Calculated properties

* MgPt2Ni (space group No. 123), neutral vacant Ni site (VNi), 32-atom cell, from the pure elements: r²SCAN+rVV10 (remark: doubtful: it includes the strain energy of another functional's geometry) defect formation energy 1.20 eV
* Ti2Mo2SSe7 (space group No. 156): GFN1-xTB (tight binding) (remark: doubtful: it relaxed to a cell whose proportions differ from the given one's by over 8%) density of states within about 0.4 eV of the Fermi level 0.627 states/eV per atom
* Ta2V3W (space group No. 166), neutral Ta-on-vanadium antisite defect (Ta_V), 24-atom cell, from the pure elements: DFT (r2SCAN) defect formation energy 0.56 eV
* Ta2Fe3Ni (space group No. 166), Sn dopant on a Ta site (SnTa), 1 in 8: DFT (r2SCAN) (remark: doubtful: it includes the strain energy of another functional's geometry) substitution energy 0.34 eV
* alpha-Ti, substitutional Ga (GaTi), 2.08% Ga: DFT (r2SCAN) lattice constant a 2.929 Å, lattice constant c 4.635 Å, mean distance from the doped site to its 12 nearest neighbours 2.864 Å, change in volume per atom -0.464 %
* CrPt5 (space group No. 123), (101) facet, 10.6 Å film: DFT-PBEsol (remark: doubtful) work function 5.28 eV
* Nb3N2 (space group No. 167), (10-11) facet, 8.7 Å film: LDA (VWN) density of states within about 0.2 eV of the Fermi level 0.525 states/eV per atom
* TaMoN2 (space group No. 164), (11-20) facet, 8.6 Å film: DFT (LDA) calculated band gap 0.00 eV
* Hg3Zn12S3As2Se10 (space group No. 8), middle pair: r²SCAN+D4 (remark: doubtful) net spin moment of the cell 0.367 μB, largest spin moment on one atom 0.067 μB
* Hf4C2AsSe (space group No. 187), (11-20) facet, 5.1 Å film: rev-vdW-DF2 density of states within about 0.2 eV of the Fermi level 0.626 states/eV per atom
* ferroelectric LiNbO3, Zn dopant on a Nb site (ZnNb), 1 in 8: DFT-PBEsol substitution energy 10.96 eV
* Ti4AlN3 (space group P63/mmc), C substituting for N (site 1 of 2), 4.17% C: DFT (r2SCAN) lattice constant a 2.979 Å, lattice constant c 23.44 Å, mean distance from the doped site to its 6 nearest neighbours 2.123 Å, change in volume per atom 0.097 %
* Ca2H3F (space group No. 26): hybrid DFT (HSE06) calculated band gap 4.88 eV
* Sc2RuCo (space group No. 225), (110) facet, 6.6 Å film: hybrid DFT (HSE06) (remark: doubtful: it includes the strain energy of another functional's geometry) surface energy 2.25 J/m2
* FeGe2 (space group I4/mcm), Cu substituting for Ge, 1 in 16: DFT (r2SCAN) lattice constant a 5.932 Å, lattice constant c 4.874 Å, mean distance from the doped site to its 15 nearest neighbours 2.867 Å, change in volume per atom -0.511 %
* SrTi4O8 (space group No. 166), Zr dopant on a Ti site (ZrTi) (site 1 of 2), 1 in 8: DFT (r2SCAN) lattice constant a 5.972 Å, lattice constant c 18.04 Å, mean distance from the doped site to its 6 nearest neighbours 2.116 Å, change in volume per atom 2.671 %